Simulation summary

two-atom system of uncharged H and Ge in free space, lowest electronic state found, spin-unrestricted
functional: scalar-relativistic r2SCAN
Nα − Nβ at R = 1.2 Å: 1
Nα − Nβ at R = 1.3 Å: 1

gaseous BOF2⁺, cation of: difluorooxoboron
functional: ωB97M-V//ωB97X-D3(BJ)
spin degeneracy of the electronic ground state: 3

clean (110) surface of tungsten, HfCl4 adsorbed on a full inhibitor layer of trimethoxy(phenyl)silane (bound by SiPh(OMe)3 → SiC9H13O3* + ½ H2; 1.3 per nm²), less one molecule per cell,, 1.48 nm² cell
functional: transition-state theory on r2SCAN+rVV10
remark: not checked against measurements; with estimated vibrations
Arrhenius desorption activation energy of the intact molecule at 250 °C: 3.08 eV
log10 of the attempt frequency for molecular desorption in s⁻¹ at 250 °C: 18.3
base-10 logarithm of the rate constant for desorption of the intact molecule in s⁻¹ at 150 °C: -18.4
base-10 logarithm of the rate constant for desorption of the intact molecule in s⁻¹ at 250 °C: -11.4
base-10 logarithm of the rate constant for desorption of the intact molecule in s⁻¹ at 350 °C: -6.6

the gas-phase ion-pair formation e⁻ + SeH(OiPr) → Se(OiPr)⁺ + H⁻ + e⁻
functional: ωB97M-V//ωB97X-D3(BJ)
remark: not checked against measurements
reaction threshold energy from thermochemistry at 0 K: 10.53 eV

the reaction 2 RhAl(s) + RhF6(g) → 2 AlF3(s) + 3 Rh(s)
functional: optB88-vdW//rev-vdW-DF2
remark: this method missed its lab check, putting depositions too far uphill
ΔE_elec of reaction: -16.87 eV
free energy of reaction, ΔGr, at 200 °C and a partial pressure of 1 bar for each gas: -15.68 eV
free energy of reaction, ΔGr, at 300 °C and a partial pressure of 1 bar for each gas: -15.45 eV
free energy of reaction, ΔGr, at 400 °C and a partial pressure of 1 bar for each gas: -15.22 eV

dissociative ionization of gaseous NiI(NH₂) into Ni(NH₂) + I⁺ + 2 e⁻ by electron impact
functional: PBE0-D3(BJ)//ωB97X-D3(BJ)
remark: not checked against measurements; includes a large, rough spin-orbit shift
reaction threshold energy from thermochemistry at 0 K: 13.47 eV

diamond cubic Si [Fd-3m], interstitial Au, net spin 0 μB at charge +1 and 1 μB at charge 0
functional: hybrid DFT (HSE06)
remark: one charge is never the lowest (negative U); other motions may carry the capture; one vibration describes it poorly; from an extrapolated curve; such barriers missed their lab check, and real ones can be far lower
activation barrier for capture of a hole at charge 0, Marcus model: 1.08 eV

CH2C(CH2)N adsorbed on Si-terminated TaSi2(10-12)
functional: rev-vdW-DF2
Bader net charge Q_ads: -2.05 e
work-function difference between the surface with and without the adsorbate, one adsorbate per 1.53 nm²: -0.30 eV
maximum harmonic vibrational wavenumber of the adsorbate: 3141 cm-1